PBEsol gives the (001) surface plane of MoSi2-type AlAu2 (17.5 Å thick film) a surface formation energy of 1.45 J/m².
r2SCAN gives the (10-10) surface plane of w-BN [#186] (8.8 Å thick film) a surface formation energy of 2.13 J/m².
MACE-MPA-0 (machine-learned potential) gives the (001) surface plane of rutile-type CaBr2 (11.0 Å thick film) a surface formation energy of 0.33 J/m².
PBE+D3(BJ) predicts that the (100) surface plane of argutite (GeO2) (11.1 Å thick film) (remark: doubtful: it includes the strain energy of another functional's geometry) has a surface formation energy of 1.25 J/m².
PBEsol gives the (100) surface plane of C54 TiGe2 [#70] (5.0 Å thick film) a surface formation energy of 1.65 J/m².
PBE predicts that the (100) surface plane of tetragonal LaNiBP [#129] (12.1 Å thick film) (remark: doubtful: it includes the strain energy of another functional's geometry) has a surface formation energy of 1.13 J/m².
SevenNet-l3i5 (machine-learned potential) predicts that the (100) surface of orthorhombic NiGe [Pnma] (5.3 Å film) has a surface formation energy of 1.14 J/m².
r2SCAN predicts that the (11-20) surface plane of trigonal Al2Cu [#164] (4.3 Å thick film) has a surface formation energy of 1.23 J/m².
PBE predicts that the (010) surface plane of monoclinic Fe2CoNi [#8] (7.5 Å thick film) has a surface formation energy of 2.33 J/m².
rev-vdW-DF2 predicts that the (010) surface plane of orthorhombic HfPtSi [#62] (3.9 Å thick film) (remark: doubtful: it includes the strain energy of another functional's geometry) has a surface formation energy of 2.27 J/m².
LDA predicts that the (001) surface plane of rutile ZnF2 [#136] (6.3 Å thick film) has a surface formation energy of 1.08 J/m².
LDA gives the (11-20) surface plane of rhombohedral YAlO3 [#167] (5.3 Å thick film) (remark: doubtful: it includes the strain energy of another functional's geometry) a surface formation energy of 1.60 J/m².
PBE predicts that the (100) surface plane of tetragonal Cu3SbSe4 [#121] (14.3 Å thick film) has a surface formation energy of 0.49 J/m².
r2SCAN predicts that the (10-11) surface plane of rhombohedral B6P [#166] (9.5 Å thick film) has a surface formation energy of 3.51 J/m².
PW91 gives the (111) surface plane of cubic Cs2GeCl6 [#225] (11.8 Å thick film) (remark: doubtful: it includes the strain energy of another functional's geometry) a surface formation energy of 0.04 J/m².
EAM (force field) predicts that the (010) surface of Fe3CoPdNi [Amm2] (7.1 Å film) has a surface formation energy of 1.72 J/m².
When LiF (Fm-3m) is measured, the surface energy is 0.34 J/m² (single crystal, solid-vapour). SevenNet-l3i5 (machine-learned potential) predicts that the (110) surface of LiF [Fm-3m] (12.9 Å film) has a surface formation energy of 0.75 J/m².
PBEsol gives the (11-20) surface plane of trigonal NiCuAl [#156] (8.0 Å thick film) a surface formation energy of 1.81 J/m².
PBEsol predicts that the (010) surface of TiWAsP [Imm2] (6.6 Å film) has a surface formation energy of 2.38 J/m².
r²SCAN+rVV10 predicts that the (100) surface plane of orthorhombic MgPb [#51] (8.0 Å thick film) (remark: doubtful: it includes the strain energy of another functional's geometry) has a surface formation energy of 0.52 J/m².
LDA (VWN) gives the (111) surface of NiSi2 [Fm-3m] (6.3 Å film) (remark: doubtful: it includes the strain energy of another functional's geometry) a surface formation energy of 1.31 J/m².
PET-OMat-S (machine-learned potential) predicts that the (11-20) surface plane of rhombohedral In3Ga2AsSb4 [#160] (4.5 Å thick film) has a surface formation energy of 0.32 J/m².
PBEsol predicts that the (110) surface plane of tetragonal MnFePtNi [#99] (5.7 Å thick film) has a surface formation energy of 2.30 J/m².
PET-OMAD-S (machine-learned potential) gives the (11-20) surface of BiP [R3m] (8.1 Å film) a surface formation energy of 0.44 J/m².
r2SCAN predicts that the (0001) surface of Rh2O3 [R-3c] (9.3 Å film) (remark: doubtful: it includes the strain energy of another functional's geometry) has a surface formation energy of 1.57 J/m².
PBE predicts that the (110) surface of L10 NiZn [P4/mmm] (7.7 Å film) has a surface formation energy of 1.59 J/m².
PBE gives the (11-20) surface plane of rhombohedral PbSnSTe [#160] (6.6 Å thick film) a surface formation energy of 0.33 J/m².
PBE predicts that the (11-20) surface plane of trigonal GaAl2PAs2 [#156] (5.9 Å thick film) has a surface formation energy of 0.77 J/m².
PBEsol gives the (110) surface of Fe3Sn [Fm-3m] (8.4 Å film) a surface formation energy of 1.71 J/m².
PBE gives the (110) surface plane of thortveitite-type In2Ge2O7 (5.3 Å thick film) a surface formation energy of 0.80 J/m².
r2SCAN gives the (001) surface plane of tetragonal SrWO4 (5.9 Å thick film) a surface formation energy of 0.52 J/m².
LDA gives the (001) surface plane of tetragonal NaLaO2 [#141] (14.2 Å thick film) (remark: doubtful: it includes the strain energy of another functional's geometry) a surface formation energy of 0.58 J/m².